According to r2SCAN, a Zn atom (bonded to 4 O; to 5 O without the defect; 2.52 Å from the defect) at an O vacancy (charge 0; the missing O was bonded to 1 In, 1 Ga and 2 Zn; nearest metals Ga at 1.6 Å, Zn at 1.9 Å, Zn at 2.5 Å, In at 2.5 Å and Ga at 3.5 Å) in amorphous InGaZnO4 quenched at 3 K/ps (remark: not checked against measurements; a learned potential made the glass; with the core hole its sign may differ) has a Zn 1s binding energy shift in the initial-state approximation, relative to the Zn mean in the pristine film of 0.14 eV and a Zn 1s binding energy shift without final-state effects, relative to the same atom in the absence of the defect of 0.30 eV.